Calculated properties

formula; symmetry; method; remark; top zone-centre optical mode [cm⁻¹]
La2 Mg1 N1 Pt1; P4/mmm; DFT-r2SCAN; without LO-TO splitting; 613